Task: estimate the GW (G0W0 from LDA) result for rock-salt BaSe (Fm-3m).
Answer: calculated smallest direct gap 3.057 eV
Measurements on BaSe (Fm-3m) find a smallest direct gap of 3.66 eV (NaCl type, single crystal, 2 K, direct gap at X point).

Q: What does PET-MAD-S 1.6 (machine-learned potential) give for YScCTe (No. 186)?
A: The second-order elastic constant C$_{44}$ is 75.80 GPa, the Voigt-Reuss-Hill Poisson ratio ν$_{VRH}$ is 0.193, the isotropic aggregate V$_{P}$ is 5.668 km s⁻¹, the polycrystalline transverse sound velocity is 3.497 km s⁻¹ and the Debye temperature Θ$_{D}$ from the average sound velocity is 421.5 K.